crystal & space group & system & method & remark & result \\
\hline
Bi$_{2}$Mg$_{2}$Sr & I4/mmm, No. 139 & -2% biaxial strain in the (001) plane & GW (G0W0 from r²SCAN) & - & calculated E$_{g}$^dir 0.933 eV \\
AlTiIrNb & F$\bar{4}$3m, No. 216 & - & OFR2 & not the ground state & formation energy -0.50 eV atom⁻¹ \\
Ir$_{4}$CaSrGe$_{4}$ & Cmmm, No. 65 & - & SCAN & - & calculated band gap E$_{g}$ 0.00 eV \\
In$_{2}$Ga$_{3}$As$_{4}$Sb & Cm, No. 8 & - & PBEsol & without LO-TO splitting & highest-frequency Γ mode without LO–TO splitting 251 cm⁻¹ \\
LaCu2Ga3 & P6/mmm & - & HSE06 & without LO-TO splitting & highest-frequency Γ mode without LO–TO splitting 242 cm⁻¹ \\
InNiRhHg & F$\bar{4}$3m, No. 216 & - & MS-B86bl & - & formation energy -0.04 eV atom⁻¹ \\
Cd4S2SeTe & R3m & - & PBEsol & - & B$_{0}$ 52 GPa \\
ZrCs$_{2}$Br$_{5}$I & I4mm, No. 107 & - & HSE06 & - & mean atomic volume 40.3 Å³/atom \\